{"formula": "zinc-blende boron monophosphide", "xc": "GGA-PBEsol", "harmonic average of the effective mass of holes over crystal directions [mₑ]": 0.279}
{"formula": "Sn2LaNaO6", "sg": "Fm-3m", "case": "under 5 GPa pressure", "xc": "DFT-LDA", "remark": "doubtful", "harmonic average of the effective mass of holes over crystal directions [mₑ]": 1.127}